Calculated properties

ordered GeSe0.5Te0.5 (#8), ε_[010] = +1.5%, uniaxial by r²SCAN -> strain energy 1.198 meV/atom, longitudinal stress in uniaxial tension (+) or compression (−) 0.986 GPa
ordered ZnS0.5Se0.5 (#156), under biaxial strain of +2.25% in the (0001) plane by r²SCAN -> harmonic mean of the directional hole effective masses 0.386 m₀, strain energy 9.083 meV/atom, ⟨σ_∥⟩ (tension positive) 3.106 GPa
ordered W0.5Mo0.5Se2 (#187), under biaxial strain of +1.2% in the (0001) plane by PBE+D3(BJ) -> length of lattice vector a 3.319 angstrom, cell length c 12.70 angstrom, mass density 8.166 g/cc, nearest-neighbor distance averaged over all atoms 2.540 angstrom, shortest Se nearest-neighbour distance 2.536 angstrom, first-shell Se bond distance (max.) 2.543 angstrom
SbBr3 (antimony(III) bromide) (#12), ε_[100] = -2.4%, uniaxial by PBE+D3(BJ) -> first-shell Sb bond distance (max.) 2.832 angstrom, mean ε_trans 0.697 %
CuCrTiTe4 (#46) by PBEsol -> net magnetic moment μ 0.42 μ_B/atom
TiSnS2Se2 (#156), -3% biaxial strain parallel to (0001), zero out-of-plane strain by MACE-MPA-0+D3(BJ) (machine-learned potential) -> strain energy 20.56 meV/atom, ⟨σ_∥⟩ (tension positive) -5.248 GPa
ordered Sc0.6In0.4N (#166), under biaxial strain of +0.75% in the (0001) plane by HSE06 -> calculated smallest direct gap 3.158 eV
ordered MoS1.5Te0.5 (#44) by PBE+D3(BJ) -> electron effective mass 0.64 m₀
CsLaNb2O7 (P4/mmm) by PBE -> electron effective mass 0.52 m₀
Li2AgIn (#225) by PBEsol -> near-Fermi-level density of states (DOS, window half-width ≈ 0.2 eV) 0.300 states/eV per atom, average Fermi velocity 11.01 10⁵ m/s, G_Hill 20.02 GPa, aggregate Young's modulus Y (VRH) 52.31 GPa, C11 52.46 GPa, C12 41.33 GPa
CsReN2F2 (C2/c), +2% uniaxial strain along [100] by PBE0@PBE -> calculated smallest direct gap 2.661 eV
HfOs (#221) by PBEsol -> near-Fermi-level density of states (DOS, window half-width ≈ 0.2 eV) 0.144 states/eV per atom, G_Hill 126.8 GPa, aggregate Young's modulus Y (VRH) 324.6 GPa, C11 444.3 GPa, C12 146.2 GPa, C44 113.8 GPa